the aqueous reaction Si(CH3)(OSiH3)3 + H3PO4 → CH4 + Si(OSiH3)3(OP(O)(OH)2), undissociated molecules at 1 mol/L in pure water, no explicit solvent by DLPNO-CCSD(T)/CBS//B3LYP-D4 plus ωB97M-V/SMD solvation (remark: checked against only a few measurements) -> reaction Gibbs energy ΔrG at 25 °C -90.4 kJ/mol
reaction S(O)₂(OH)(OOH) + Si(OH)₂(GeH₃)₂ → H₂SO₄ + Si(OH)₂(GeH₃)(OGeH₃) in aqueous solution, undissociated molecules at 1 mol/L in pure water, no explicit solvent by ωB97M-V/C-PCM//B3LYP-D4 (remark: checked against only a few measurements) -> reaction Gibbs energy ΔrG at 25 °C -488.6 kJ/mol
reaction H₂O + SiH(OH)(SiH₃)(SnH₃) → Si(OH)₂(SiH₃)(SnH₃) + H₂ in aqueous solution, undissociated molecules at 1 mol/L in pure water, no explicit solvent by ωB97M-V/C-PCM//B3LYP-D4 (remark: checked against only a few measurements) -> reaction Gibbs energy ΔrG at 25 °C -81.7 kJ/mol
the aqueous reaction NH3 + SiF2(OH)(OSiH3) → SiF2(OH)(NH2) + SiH3(OH), undissociated molecules at 1 mol/L in pure water, no explicit solvent by PBE0-D3(BJ)/SMD//B3LYP-D4 (remark: checked against only a few measurements) -> reaction Gibbs energy ΔrG at 25 °C 36.2 kJ/mol
reaction of Zr(OH)₃(OHf(OH)₃) with HF in water to yield HfF(OH)₃ and Zr(OH)₄, undissociated molecules at 1 mol/L in pure water, no explicit solvent by PBE0-D3(BJ)/SMD//B3LYP-D4 (remark: checked against only a few measurements; the continuum hydrates HF too weakly) -> reaction Gibbs energy ΔrG at 25 °C -48.1 kJ/mol
reaction H₂O + SiHF(OH)₂ → SiF(OH)₃ + H₂ in aqueous solution, undissociated molecules at 1 mol/L in pure water, no explicit solvent by ωB97M-V/C-PCM//B3LYP-D4 (remark: checked against only a few measurements) -> reaction Gibbs energy ΔrG at 25 °C -94.3 kJ/mol
the aqueous reaction NH2OH + Zr(OH)3(OZr(OH)3) → Zr(OH)3(ONH2) + Zr(OH)4, undissociated molecules at 1 mol/L in pure water, no explicit solvent by PBE0-D3(BJ)/SMD//B3LYP-D4 (remark: checked against only a few measurements) -> reaction Gibbs energy ΔrG at 25 °C -12.8 kJ/mol
the aqueous reaction H3PO4 + Si(OH)2(CH2Cl)(OSiH3) → Si(OH)2(CH2Cl)(OP(O)(OH)2) + SiH3(OH), undissociated molecules at 1 mol/L in pure water, no explicit solvent by DLPNO-CCSD(T)/CBS//B3LYP-D4 plus ωB97M-V/SMD solvation (remark: checked against only a few measurements) -> reaction Gibbs energy ΔrG at 25 °C 12.4 kJ/mol
the aqueous reaction HF + S(GeH3)(GeH2OH) → GeH2F(OH) + SH(GeH3), undissociated molecules at 1 mol/L in pure water, no explicit solvent by PBE0-D3(BJ)/SMD//B3LYP-D4 (remark: checked against only a few measurements; the continuum hydrates HF too weakly) -> reaction Gibbs energy ΔrG at 25 °C -13.1 kJ/mol
reaction Si(NH₂)(SiH₃)₂(NHSiH₃) + H₂O → SiH₃(NH₂) + Si(OH)(NH₂)(SiH₃)₂ in aqueous solution, undissociated molecules at 1 mol/L in pure water, no explicit solvent by LC-ωPBE-D3(BJ)/SMD//B3LYP-D4 (remark: checked against only a few measurements) -> reaction Gibbs energy ΔrG at 25 °C -29.9 kJ/mol
aqueous reaction H2O2 + H16Si10 (SMILES [SiH2]1[SiH]2[SiH2][SiH]3[SiH2][SiH]1[SiH2][SiH]([SiH2]2)[SiH2]3) → H2O + H16OSi10 (SMILES O[SiH]1[SiH]2[SiH2][SiH]3[SiH2][SiH]([SiH2]2)[SiH2][SiH]1[SiH2]3), undissociated molecules at 1 mol/L in pure water, no explicit solvent by ωB97M-V/C-PCM//B3LYP-D4 (remark: checked against only a few measurements) -> reaction Gibbs energy ΔrG at 25 °C -399.1 kJ/mol
the aqueous reaction Si(NH2)3(NHSiH3) + H2SO4 → SiH3(NH2) + Si(NH2)3(OS(O)2(OH)), undissociated molecules at 1 mol/L in pure water, no explicit solvent by PBE0-D3(BJ)/SMD//B3LYP-D4 (remark: checked against only a few measurements) -> reaction Gibbs energy ΔrG at 25 °C -118.1 kJ/mol
reaction HF + SiF₃(SiH₂OH) → SiHF₃ + SiH₂F(OH) in aqueous solution, undissociated molecules at 1 mol/L in pure water, no explicit solvent by ωB97M-V/C-PCM//B3LYP-D4 (remark: checked against only a few measurements) -> reaction Gibbs energy ΔrG at 25 °C -164.3 kJ/mol
aqueous reaction H2O + Y(OH)2(OY(OH)2(H2O))(H2O) → Y(OH)3(H2O) + Y(OH)3(H2O), undissociated molecules at 1 mol/L in pure water, no explicit solvent by ωB97M-V/C-PCM//B3LYP-D4 (remark: checked against only a few measurements) -> reaction Gibbs energy ΔrG at 25 °C 52.4 kJ/mol
the aqueous reaction H2O2 + [Si(OH)3(OGa(OH)3)]⁻ → [Ga(OH)3(OOH)]⁻ + Si(OH)4, undissociated molecules at 1 mol/L in pure water, no explicit solvent by ωB97M-V/SMD//B3LYP-D4 (remark: checked against only a few measurements) -> reaction Gibbs energy ΔrG at 25 °C 21.3 kJ/mol, electronic energy of reaction 36.8 kJ/mol
reaction H₂O₂ + Si(OH)(AsH₂)(SiH₃)₂ → H₂O + Si(OH)(AsH₂)(SiH₃)(OSiH₃) in aqueous solution, undissociated molecules at 1 mol/L in pure water, no explicit solvent by ωB97M-V/C-PCM//B3LYP-D4 (remark: checked against only a few measurements) -> reaction Gibbs energy ΔrG at 25 °C -525.1 kJ/mol